Simulation summary

hafnium niobium germanide (HfNb2Ge) in Cmcm, no. 63
functional: DFT-r2SCAN
PDOS(EF) of hafnium 5d orbitals per eV per atom of Hf: 0.57
PDOS(EF) of niobium 4d orbitals per eV per atom of Nb: 0.61
PDOS(EF) of germanium 4s orbitals per eV per atom of Ge: 0.009
PDOS(EF) of germanium 4p orbitals per eV per atom of Ge: 0.12

Y2Ni3Al in P63/mmc
functional: DFT-r2SCAN
volume-normalised absorption cross-section of a small spherical particle in water over 400–700 nm: 16 μm²/μm³
volume-normalised absorption cross-section of a small spherical particle in water over 700–1350 nm: 4.7 μm²/μm³

Nb-Au-Al compound Nb2AuAl in I4/mmm, no. 139
functional: DFT-r2SCAN
volume-normalised absorption cross-section of a small spherical particle in water over 400–700 nm: 11 μm²/μm³
volume-normalised absorption cross-section of a small spherical particle in water over 700–1350 nm: 5.3 μm²/μm³

magnesium scandium chloride (Mg2ScCl6) in P-1, no. 2
functional: r²SCAN+rVV10
hole effective mass mh* at 26° to the [1−1−1] axis: 5.4 m_e
hole effective mass mh* at 15° to the [11−1] axis: 9.0 m_e

Y-Co-In compound YCoIn5 in P4/mmm, no. 123
functional: DFT-r2SCAN
calculated energy gap: 0.00 eV

K2Th(AsO4)2 in P21/c
functional: DFT-r2SCAN
G-modulus: 30.2 GPa
E: 75.2 GPa
Poisson's ratio: 0.25
theoretical density: 4.94 g cm⁻³
inverse volume compressibility: 47.9 GPa
elastic anisotropy (universal index): 0.55

MgMn3Br8 in R-3m
functional: r²SCAN+U+rVV10 shifted to the HSE06 gap
energy at which direct absorption first reaches 1 per micrometre: 5.13 eV
calculated absorption edge offset above Eg: 0.84 eV
energy at which direct absorption first reaches 10 per micrometre: 5.64 eV
direct contribution to the absorption coefficient at 589 nm: 0.00 per μm
limiting efficiency of a 0.5-micrometre-thick solar cell based on the direct absorption spectrum: 0.0 %

NaCePu2Se4 in P2/m
functional: r²SCAN+rVV10
formation energy from the elements: -1.92 eV atom⁻¹

palladium indium telluride (Pd6InTe2) in P-62m, no. 189
functional: DFT-r2SCAN
ε″ (interband, 0.5 eV): 56
ε″ (interband, 0.75 eV): 40
ε″ (interband, 1 eV): 24
ε″ (interband, 1.25 eV): 20
ε″ (interband, 1.5 eV): 28
ε″ (interband, 2 eV): 21

LiCa2Ge3 in Pnnm
functional: DFT-r2SCAN
⟨ε2^inter⟩ (800–2500 nm): 4.9

Pd-Cu-Au compound PdCu2Au in P4/mmm, no. 123
functional: DFT-r2SCAN
Cu quadrupolar coupling magnitude: 6.16 MHz
highest pure quadrupole resonance frequency of copper: 3.45 MHz

radium zinc rhenium oxide (Ra2ZnReO6) in Fm-3m, no. 225
functional: DFT-r2SCAN
Curie temperature: 227 K
molecular-field ordering temperature: 301 K
ΘCW: 301 K
magnon energy bandwidth: 225 meV

Ta-Nb-Pd compound Ta7Nb2Pd in P-1, no. 2
functional: DFT-r2SCAN
remark: metallic, and in good metals electrons carry most of the heat
Pugh's ratio B/G: 3.31
longitudinal speed of sound: 4.34 km/s
shear wave velocity: 2.02 km/s
mean sound velocity vm: 2.27 km/s
Debye temperature TD: 259 K
minimum lattice thermal conductivity κ_min: 0.69 W/(m·K)

C12H22N10O8 in P-1, no. 2
functional: r²SCAN+rVV10
average volume per atom: 8.4 Å³/atom

potassium americium niobium oxide (K4AmNb5O15) in C2/m, no. 12
functional: DFT-r2SCAN
bulk resistivity times mean free path along the axis where the product is largest: 40.4 ×10⁻¹⁶ Ω m²
current spin polarization: -48 %

gold scandium oxide (AuSc3O6) in P-1, no. 2
functional: DFT-r2SCAN
formation energy relative to the convex hull: 20 meV atom⁻¹
cohesive energy: 6.17 eV atom⁻¹
theoretical density: 6.20 g cm⁻³
energy of formation including the spin-orbit interaction: -2.925 eV atom⁻¹

Sc2SbSe in Pmmn, no. 59
functional: DFT-r2SCAN
G-modulus: 47.8 GPa
E: 118 GPa
Poisson's ratio: 0.24
theoretical density: 5.16 g cm⁻³
inverse volume compressibility: 74.6 GPa
elastic anisotropy (universal index): 0.31

Sr-Rh-Ga compound Sr2RhGa2 in C2/m, no. 12
functional: DFT-r2SCAN
occupation n_4d per Rh atom: 8.6
normalized first moment of the occupied Rh 4d projected density of states about EF: -2.22 eV
occupation n_4s per Ga atom: 1.5
normalized first moment of the occupied Ga 4s projected density of states about EF: -6.12 eV
occupation n_4p per Ga atom: 2.5
normalized first moment of the occupied Ga 4p projected density of states about EF: -1.87 eV

sodium gold plutonium sulfide (Na4AuPu3S8) in C2/m, no. 12
functional: DFT-r2SCAN
normalized first moment of the occupied S 3p projected density of states about EF: -2.86 eV

cadmium manganese chromium sulfide (CdMnCr4S8) in F-43m, no. 216
functional: DFT-r2SCAN
formation energy relative to the convex hull: 3 meV atom⁻¹
cohesive energy: 4.05 eV atom⁻¹
theoretical density: 3.97 g cm⁻³

BaCaSnCl6 in P-31c
functional: r²SCAN+rVV10
Vzz at the Ba nucleus: 1.68 ×10²¹ V/m²
ηQ(Ba): 0.00
Ba quadrupolar coupling magnitude: 9.58 MHz
highest pure quadrupole resonance frequency of barium: 4.79 MHz
Vzz at the Ca nucleus: 0.25 ×10²¹ V/m²
ηQ(Ca): 0.00

K2CdFeF6 in I4/mmm
functional: r²SCAN+U
formation energy from the elements: -2.74 eV atom⁻¹

RbAg2F5 in C2/c
functional: DFT-r2SCAN
hole effective mass along b: 3.5 m_e
hole effective mass mh* at 19° to the [101] axis: 5.4 m_e
hole effective mass mh* at 8° to the [10−1] axis: 16 m_e

La-Ru-Zn compound La3Ru2Zn in P4/mmm, no. 123
functional: DFT-r2SCAN
average volume per atom: 23.9 Å³/atom